First-principles data

Q: What does r²SCAN+rVV10 give for a single Ti adatom on Cu(110) under 3% of biaxial compression (remark: the adatom is metastable, as it's lower once it enters or rearranges the surface)?
A: The shortest distance to an Cu atom at the most stable adsorption site is 2.52 Å, the vertical distance above the outermost atom of the clean surface, at the minimum-energy site is 1.32 Å, the atoms-in-molecules (AIM) charge at the lowest-energy site is 1.05 e and the size of the adatom's Hirshfeld spin moment at its lowest-energy binding site is 1.56 μ_B.